[LDA (VWN)] MgCdCl4 (P2/m): calculated band gap = 3.51 eV
[DFT (PBEsol)] CaCuSi (P-62m): single-crystal elastic constant C33 = 151.3 GPa, single-crystal elastic constant C44 = 63.16 GPa, VRH Poisson's ratio = 0.255, polycrystalline longitudinal sound velocity = 5.807 km s⁻¹, speed of sound (shear waves, polycrystal) = 3.329 km s⁻¹, elastic Debye temperature θD = 421.6 K